Computed values

Crystal  System  Method  Remark  Result
SiMe3(NEt2) adsorbed on bare θ-TaN(0001), ending in Ta  1.12 intact molecules per nm²  rev-vdW-DF2  the surface is metastable, as it has a lower form; at best metastable, as a reacted form is lower in r2SCAN+rVV10  shortest bond from adsorbate N to surface Ta 2.57 Å
(CH3)3SiN(CH3)2 adsorbed on bare Ta(110)  0.81 intact molecules per nm²  r2SCAN+rVV10  -  shortest bond from adsorbate N to surface Ta 2.40 Å; largest change in Si-N bond length on adsorption 0.094 Å; largest change in C-N bond length on adsorption 0.042 Å; largest change in C-H bond length on adsorption 0.016 Å